compound  symmetry  case  functional  remark  result
pristine GaN (101̄0) facet  -  surface Ga atom (bonded to 3 N, and to O of the adsorbate; 0.1 Å below the adsorbate-free surface's top heavy atom) beside reacted MoO2Cl2 (split into ClMoO2 (on Ga and N) and Cl (on Ga)), θ = 1.01 nm⁻²  r2SCAN on r2SCAN+rVV10 geometries  other products may be lower  Bader effective charge of gallium in the ground state 1.67 e; atoms-in-molecules (AIM) charge on Ga with the core vacancy present and its charge counted 2.00 e
beta-Ga2O3  C2/m  Sr on Ga's site, charge -1, on the Ga site with 6 O at 1.94 to 2.07 Å, atom: Ga with 4 O at 1.78 to 1.86 Å, 3.4 Å from the defect  r2SCAN  -  ground-state partial charge on gallium from Bader analysis 1.91 e; shift in the QTAIM atomic charge of Ga from its value in the defect-free crystal 0.00 e
monoclinic InGaZnO₄  P2/m, No. 10  Sn incorporated on the Ga sublattice next to a Ga vacancy, -2 charge state, Ga and Zn arranged in ordered rows  r2SCAN  -  Bader charge on a single Ga atom at 3.6 Å from the defect centre 1.91 e; O Bader charge averaged over 2 atoms located 3.7 Å from the center of the defect -1.32 e; Zn Bader charge averaged over 2 atoms located 4.3 Å from the center of the defect 1.32 e
hydroxylated α-cristobalite SiO₂(101) (single silanols, 4.9 OH/nm²)  -  Ga atom (in C2H8GaHfO3; bonded to 2 O and 2 C) of the adsorbed product of the step Hf-O-H* + GaMe3 → Hf-O-GaMe2* + CH4 (earlier: HfCl4 binds at O-H and loses Cl as HCl, then H2O replaces the grafted group's Cl with OH, releasing HCl (three times)), θ = 0.61 nm⁻²  r2SCAN on r2SCAN+rVV10 geometries  the product may have lower forms  Bader effective charge of gallium in the ground state 1.46 e; atoms-in-molecules (AIM) charge on Ga with the core vacancy present and its charge counted 1.78 e; increase in the adsorbate's Bader electron population with the core hole (an overestimate of the charge transfer) 0.11